{"formula": "tetragonal NaLaTc₂O₈", "sg": "I-4", "xc": "DFT-r2SCAN", "effective valence band density of states (300 K) [cm⁻³]": 1e+21, "ΔE to next VB (same spin) [eV]": 2.74, "energy distance to the opposite-spin VBM [eV]": 0.14}
{"formula": "rhombohedral KSr₃Cu₄Cl₁₂", "sg": "R32", "xc": "r²SCAN+U+rVV10", "net magnetic moment μ [μB/atom]": 0.05}